Computed values

## (10-11) CsLaS<sub>2</sub> surface (R-3m, no. 166)
r2SCAN results
E<sub>surf</sub>: 0.48 J m-2

## Y2Bi (I4/mmm)
r²SCAN+rVV10 results
calculated band gap: 0.00 eV

## double perovskite strontium copper tellurate
Boltzmann equation in r²SCAN+U+rVV10 results
relative contribution of phonon coherences to the lattice thermal conductivity at 300 K (BTE, r2SCAN+U): 11.00 %
mean relative phonon linewidth at 300 K (BTE, r2SCAN+U): 3.50 %

## ErMn<sub>2</sub>Ge<sub>2</sub> (I4/mmm, no. 139)
r²SCAN+DMFT at 600 K with a fixed double counting results
relative change in resistivity for a tenfold reduction in the assumed scattering rate: 0.00 %
S²σ (paramagnetic, DMFT, T = 600 K): 0.1 μW/(cm K²)
electronic contribution to the thermal conductivity of the paramagnetic phase at 600 K (DMFT): 5.3 W/m-K